Computed values

Within HSE06 on r2SCAN geometries, an O atom (bonded to 1 In and 2 Zn; 1.98 Å from the defect) at interstitial H (charge -1; as a hydroxyl; nearest metals Zn at 2.4 Å, Zn at 2.5 Å, Zn at 2.8 Å, Zn at 2.8 Å and Zn at 2.8 Å) in amorphous In-Zn oxide (In:Zn = 1:1) (remark: such values missed their lab check; a learned potential made the glass; it may ionize in a larger cell; metals trap two of the electrons, and in HSE06 such forms are almost never as stable as charge +1) is found to have a ¹⁷O quadrupolar coupling constant C_Q of 4.52 MHz.

The 11 O atoms (those within 4 Å of the defect) at an O vacancy holding one H (charge -1; as H on metal; the missing O was bonded to 1 Ga and 3 Zn; nearest metals Ga at 1.8 Å, Zn at 2.6 Å, Zn at 2.6 Å, Zn at 2.7 Å and Ga at 2.8 Å) in non-crystalline Ga-Zn oxide of metal composition Ga:Zn = 1:1 was studied in r²SCAN (remark: not checked against measurements; a learned potential made the glass; metals trap two of the electrons; includes a lasting rearrangement of the glass; without the cell's charged background, about 0.2 eV higher per unit of positive charge), where its mean O 1s ΔBE (initial state, same atoms, defective minus defect-free) equals 0.10 eV.

diffusion of the pair of substitutional C and a vacancy on N sites in bulk rock-salt TiN was studied in RPBE (remark: not checked against measurements), where its migration energy (E_m) equals 4.13 eV.

Within r2SCAN+rVV10, the ligand transfer Cl* + HCOOH → HCOO* + HCl, which hands HCOO to a top Cu atom (originally bonded to 3 Cl) on (110) facet of CuCl (1.60 nm² cell) (remark: the whole slab distorted, so it may not be the real surface) is found to have a ZPE correction to E_a (from the adsorbed state) of -0.14 eV, a ZPVE correction to the saddle-point energy relative to isolated reactants of -0.10 eV, a zero-point correction to the adsorption energy before reaction of 0.04 eV and a change in zero-point energy from the separated reactants to the separated products of -0.12 eV.

Within r²SCAN, an O atom (bonded to 2 In, 1 Ga and 1 Zn; 3.05 Å from the defect) at an O vacancy (charge +2; the missing O was bonded to 2 In and 1 Zn; nearest metals Zn at 2.4 Å, Zn at 2.6 Å, In at 2.7 Å, In at 3.0 Å and In at 3.1 Å) in amorphous 2:1:3 indium-gallium-zinc oxide (remark: such values missed their lab check; a learned potential made the glass) is found to have a ¹⁷O quadrupolar coupling constant C_Q of 2.51 MHz and a quadrupole asymmetry parameter η of 0.81.

the gas-phase ion-pair formation e⁻ + SiI(NMe2) → SiI⁻ + NMe2⁺ (rearranged) + e⁻ was studied in B2GP-PLYP-D3(BJ)//ωB97X-D3(BJ) (remark: not checked against measurements), where its reaction threshold energy from thermochemistry at 0 K equals 8.22 eV.

an O vacancy near the interface of amorphous Al2O3 on β-Ga2O3(-201) (3.7 Å into the amorphous Al2O3 from interface 1, at a site bonded to 3 Al) was studied in r²SCAN (remark: one site in one model; one charge is only metastable; a lower structure may be missing; the same calculation in HSE06 missed its lab check), where its E(+2/+1) − E_V(β-Ga₂O₃) equals 3.38 eV and its E(+2/0) − E_V(β-Ga₂O₃) equals 3.33 eV.

Within LC-ωPBE-D3(BJ)/SMD//B3LYP-D4, Ga–O bond cleavage in the Ga silicate cluster model [Ga(OH)₃-OSi(OH)₃]⁻ by OH⁻ in aqueous solution (3 further explicit waters, etchant at 1 mol/L, hydrolysis) (remark: this method missed its lab check; continuum solvation is poor at so high a charge; the metal has fewer neighbors than in many solids, so may react far more easily than its film; the metal may hold too few waters; ωB97M-V's barriers on metals are below measured ones; forms with a further bridge, which can be much lower, were left out) is found to have a Gibbs free energy barrier at 25 °C (largest rise from the reactants or any preceding minimum) of 33.4 kJ/mol and a log10 of the reaction rate per bond in 1/s from the Eyring equation at 25 °C with 1 M etchant of 6.9.

The recoil ejection of HfBr from the surface of hydroxylated monoclinic HfO2(001), with 7.6 bridging OH per nm², then modified (OH replaced by Br: 3.8 per nm²) (kick along the outward normal to the group HfBr as a whole with ligands that it shared with its neighbours, which has 5 Hf-O and 1 Br-Hf bonds to the surface and whose Hf lies 2.60 Å below the highest atom, 1.06 nm² cell at 0 K, one trajectory after a recoil of 11.91 eV, the departing fragment being the kicked atoms with any ligands that hung on them, less any that have broken away) was studied in r2SCAN molecular dynamics (remark: may be off, as the trajectory didn't conserve energy well), where its rise of the departing fragment at a time of 17.8 fs equals 0.51 Å, its rise of the departing fragment at a time of 37.3 fs equals 1.00 Å, its rise of the departing fragment at a time of 61.3 fs equals 1.51 Å, its rise of the departing fragment at a time of 91.3 fs equals 2.00 Å, its rise of the departing fragment at a time of 130.3 fs equals 2.50 Å and its rise of the departing fragment at a time of 187.3 fs equals 3.01 Å.

Within r2SCAN+rVV10, an N atom (in F2N; bonded to 2 F, and to As of the surface) of reacted NF3 (split into F2N (on As) and F (on Ga and In)) on bare In0.5Ga0.5As(110) (coverage 0.69 per nm²) (remark: the alloy is an ordered stand-in; other products may be lower) is found to have a smallest bond length d(N–F) of 1.41 Å, a d_max(N–F) of 1.44 Å, a length of the N-As bond to the substrate of 2.01 Å and a Δz above the uppermost heavy atom of the adsorbate-free surface of 1.6 Å.

The point defect Ag_Ti in tetragonal O₃SrTi (charge -2, spin 1/2, about Ci symmetry, nucleus: O with 1 Ti at 1.80 Å, 1 Ag at 2.15 Å and 3 Sr at 2.53 to 2.98 Å, 2.15 Å from the atom with the most spin, mean of 2 alike) was studied in PBEsol on HSE06 geometries (remark: some of the distortion may be the host's own), where its ¹⁷O isotropic hyperfine coupling constant equals -35.6 MHz, its ¹⁷O anisotropic hfi parameter (A∥ − a)/2 equals -11.6 MHz, its ¹⁷O quadrupole coupling constant equals -1.94 MHz and its spin density integrated over the atom's Voronoi cell equals 0.072 electrons.

An O atom (bonded to 2 In and 1 Zn; 3.94 Å from the defect) at interstitial H (charge -1; as H on metal; nearest metals Zn at 1.7 Å, Ga at 2.0 Å, Zn at 2.0 Å, Ga at 3.1 Å and Zn at 3.2 Å) in amorphous 2:1:2 indium-gallium-zinc oxide was studied in HSE06 on r2SCAN geometries (remark: such values missed their lab check; a learned potential made the glass; usually not the lowest form at this charge), where its ¹⁷O quadrupolar coupling constant C_Q equals 5.75 MHz.

The reaction O-H* + InMe3 → O-InMe2* + CH4 (first ligand exchange) on hydroxylated hexagonal La2O3(0001), with 10.0 OH per nm² (1.20 nm² cell) was studied in RPBE//r2SCAN+rVV10 (remark: not checked against measurements; other bonds change too), where its reaction energy from separated reactants to separated products equals -1.10 eV, its pre-desorption reaction energy, from separated reactants to adsorbed products equals -0.92 eV and its product desorption energy equals -0.18 eV.

substitutional palladium on an ruthenium site in a-Ru₇₀Ta₃₀ (mean over sites) was studied in r²SCAN (remark: this method missed its lab check; a learned potential made the glass; sites were chosen for an easy hop of the host's atom), where its vacancy-mechanism activation energy referenced to Ru self-diffusion, ΔE_m − E_b with E_b positive for attraction equals -0.52 eV.

Si-terminated HfSi(210) (lattice constants b < c < a) with adsorbed HBr was studied in rev-vdW-DF2, where its ΔE_ZPE,ads equals 0.04 eV, its q_ads (Bader) equals -0.03 e, its change in work function due to adsorption of one adsorbate per 1.07 nm² equals -0.43 eV and its maximum harmonic vibrational wavenumber of the adsorbate equals 2291 cm⁻¹.

Within PBEsol on HSE06 geometries, K on Zn's site in zincite (ZnO) (charge 0, spin 1/2, about Cs symmetry, nucleus: Zn with 4 O at 1.95 to 1.98 Å, 4.67 Å from the atom with the most spin, mean of 2 alike) (remark: another electronic state than HSE06's; the sign means little, as η is near 1) is found to have a ⁶⁷Zn quadrupolar coupling constant C_Q of -3.56 MHz.

A C atom (in C4H14N3Zr; bonded to 3 H and N; one of 4 alike) of the adsorbed product of the step N-Zr(NMe2)3* + NH3 → N-Zr(NH2)(NMe2)2* + HNMe2 (earlier: Zr(NMe2)4 binds at N-H and loses NMe2 as HNMe2) on β-Si₃N₄ (0001) with surface densities of 6.0 nm⁻² for NH₂ and 6.0 nm⁻² for NH (coverage 0.67 per nm²) was studied in HSE06 ΔSCF on r2SCAN+rVV10 geometries (remark: not checked against measurements; the product may have lower forms), where its core-electron binding-energy shift, C 1s, relative to C bonded to 3 H and N in Zr(NMe2)4 gas, averaged over 8 such sites equals -1.72 eV.

Within r²SCAN, C replacing N near the interface between pseudomorphic Al₀.₂₅Ga₀.₇₅N and the GaN(0001) substrate (4.2 Å into the GaN from interface 1, the Ga face, (0001), of GaN against Al0.25Ga0.75N) (remark: one site in one model; shallow levels aren't counted) is found to have a stable charge state at the VBM of GaN of 0.00 e and a q (E_F at GaN CBM) of -1 e.

Within ωB97M-V/SMD//B3LYP-D4, the attack of H₃PO₄ in water that splits the In–O bond of the anionic indium silicate model cluster [In(OH)₃–OSi(OH)₃]⁻ (3 further explicit waters, etchant at 1 mol/L, a path on which the metal first binds the new group) (remark: this method missed its lab check; the change with temperature is unreliable; a structure keeps a stray imaginary mode; the metal has fewer neighbors than in many solids, so may react far more easily than its film; the metal may hold too few waters; ωB97M-V's barriers on metals are below measured ones; forms with a further bridge, which can be much lower, were left out) is found to have a Gibbs free energy barrier at 80 °C (largest rise from the reactants or any preceding minimum) of 41.7 kJ/mol and a Gibbs free energy barrier at 160 °C (largest rise from the reactants or any preceding minimum) of 43.4 kJ/mol.

A C atom (in C2H2; bonded to H and C, and to Si of the surface) of reacted C2H2 (turned into C2H2Cl (with Cl from the slab, on Si)) on dimerized Si(100) (2×1) with a monolayer of Cl, one on each dimer atom (coverage 0.85 per nm²) was studied in PBEsol ΔSCF on r2SCAN+rVV10 geometries (remark: other products may be lower), where its C 1s BE (vs. E_vac of the adsorbate-free surface, one-point calibration to experiment) equals 289.19 eV.

The etch step (*Ge)GeH3 + H(g) → *Ge• + GeH4(g) (H• breaking the last Ge-Ge back bond) on Ge(111), with one H on each top Ge atom (1.25 nm² cell) was studied in r2SCAN+rVV10, where its change in zero-point energy from the separated reactants to the separated products equals 0.17 eV.

W_Mo + H adatom pair in a suspended 2H-MoTe₂ monolayer was studied in rev-vdW-DF2 (remark: the same atoms are lower as another defect; a lower bound, as the guest's own compounds aren't counted; not checked against measurements), where its ΔE_f(q = 0) at the Mo-rich limit, with μ_W set by W(bcc) and μ_H by H₂(g) equals 2.17 eV and its ΔE_f(q = 0) at the Te-rich limit, with μ_W set by W(bcc) and μ_H by H₂(g) equals 1.64 eV.

The point defect P_In in ZB InP (charge +1, spin 1/2, about C3v symmetry, nucleus: In with 4 P at 2.54 to 2.61 Å, 6.44 Å from the atom with the most spin, mean of 3 alike) was studied in HSE06 (remark: its structure isn't quite that of the measured centre; the isotropic part lacks core polarization), where its ¹¹⁵In isotropic hyperfine constant equals 98.2 MHz and its ¹¹⁵In dipolar hyperfine coupling T (A∥ = A_iso + 2T) equals 5.31 MHz.

a normal Ge–Ge bond with one extra H near the interface of Ge(001) with nitrided GeO₂ (1.1 Å into the Ge from interface 2) was studied in r²SCAN (remark: one site in one model; the passivant doesn't stay bonded at the defect; not checked against measurements), where its passivation energy relative to H₂ molecules (negative if exothermic) with the Fermi level at Ge midgap equals 0.11 eV.

Ge on Zr's site next to interstitial O in monoclinic ZrO2 (space group P21/c) (charge +1, spin 1/2, about C1 symmetry, nucleus: O with 1 O at 1.32 Å, 1 Ge at 1.97 Å and 2 Zr at 2.56 to 2.83 Å, part of the defect, 1.32 Å from the atom with the most spin) was studied in HSE06, where its principal component of A(¹⁷O) with the smallest absolute value equals 38.1 MHz, its oxygen-17 hyperfine interaction tensor eigenvalue with the middle absolute value equals 43.3 MHz, its principal component of A(¹⁷O) with the largest absolute value equals -205 MHz and its A_iso^core(¹⁷O) equals 68.4 MHz.

Within optB88-vdW//rev-vdW-DF2, the reaction RhCl(PF3)2* → Rh(PF3)2* + Cl* on Rh(211) precovered with 7.3 CO per nm² (1.78 nm² cell) (remark: the same calculation in rev-vdW-DF2 missed its lab check on clean surfaces' barriers) is found to have a saddle-point energy with respect to the gaseous reactant of -3.15 eV.

Within rev-vdW-DF2, a bilayer of PtSSe (S-Pt-Se from the bottom) in AbC BaC stacking (sites lettered from the bottom, anions in capitals) (remark: not checked against measurements) is found to have a valence band edge E_v relative to the vacuum above the top surface of -5.104 eV and a conduction band minimum relative to the top vacuum level of -4.395 eV.

a 4-atom Nb cluster on bare MgO(100) (lowest flat-lying form) was studied in r2SCAN+rVV10, where its minimum Nb–Nb distance within the cluster equals 2.40 Å, its d_min to surface O equals 2.20 Å, its total Bader charge of the cluster equals -0.11 e, its cluster net spin magnetic moment from Hirshfeld analysis equals 1.8 μ_B and its energy to detach the cluster from the support with its shape held frozen (positive if bound) equals 4.85 eV.

The reaction SiH2Cl2(g) → SiH2Cl* + Cl* (dissociative adsorption) at the two atoms of one dimer (bare Si and bare Si) on 3C-SiC(001)-2×1 with H on all other surface sites (1.52 nm² cell) was studied in HSE06-D3(BJ)//r2SCAN+rVV10 (remark: not checked against measurements), where its precursor-state adsorption energy before reaction (negative = bound) equals -0.77 eV and its energy of reaction, from isolated reactants to product equals -3.36 eV.

An In atom (neighbours O at 2.02, 2.07, 2.26 and 2.27 Å; H at 1.79 Å; nearest metal Zn at 3.31 Å; 1.79 Å from the defect) at an O vacancy holding two H (charge +2; as one H on metal and a hydroxyl; the missing O was bonded to 2 In, 1 Ga and 1 Zn; nearest metals In at 2.2 Å, Zn at 2.2 Å, In at 2.3 Å, Ga at 2.3 Å and In at 3.4 Å) in amorphous 5:1:3 indium-gallium-zinc oxide was studied in LAK on r2SCAN geometries (remark: such values missed their lab check, which had only other elements; a learned potential made the glass), where its ¹¹⁵In quadrupolar coupling constant C_Q equals 247 MHz and its quadrupole asymmetry parameter η equals 0.06.

Within HSE06 on r2SCAN geometries, an O atom (bonded to 3 Ga; 3.78 Å from the defect) at an O vacancy holding one H (charge -1; as H on metal; the missing O was bonded to 3 Ga; nearest metals Ga at 1.5 Å, Ga at 1.7 Å, Ga at 2.0 Å, Ga at 3.1 Å and Ga at 3.3 Å) in non-crystalline Ga₂O₃ (remark: such values missed their lab check; a learned potential made the glass; metals trap two of the electrons) is found to have a ¹⁷O quadrupolar coupling constant C_Q of 6.94 MHz.

Within PBEsol + defect scattering theory, F at a vacancy of Ru near Ru on Al's site in Ru₂Al₃ intermetallic (space group #139) (replacing one 2a Al atom) (remark: not checked against measurements) is found to have a Tr(Δρ_0)/(3c) (c → 0) of 88.4 μΩ cm per at.%.